{"compound": "baddeleyite-type HfO2", "system": "Sc dopant on a Hf site next to Cu in an interstitial position (Sc_{Hf}–Cu_{i}), spin-1/2 center with charge +1 and roughly C1 symmetry", "method": "r2SCAN on HSE06 geometries", "total net spin on copper atoms [electrons]": 0.58, "total net spin on hafnium atoms [electrons]": 0.00, "total net spin on oxygen atoms [electrons]": 0.43, "total net spin on scandium atoms [electrons]": -0.01}